* Ru(tmm)(CO) adsorbed on Al-terminated RuAl(100), tmm: trimethylenemethane: r2SCAN+rVV10//rev-vdW-DF2 (remark: the same calculation in rev-vdW-DF2 missed its lab check) formation energy (against Ru(s), CH4(g), H2O(g) and H2(g)) 5.19 eV
* (Zn, Ti)-codoped w-AlN with Zn on 8.33% and Ti on 8.33% of cation sites, (0001) epitaxial film, -1% biaxial strain, alloy modeled by one Al₄₀Zn₄Ti₄N₄₈ SQS: DFT-LDA (remark: not checked against measurements) static permittivity perpendicular to c (at fixed strain) 8.98, static permittivity along c (at fixed strain) 11.57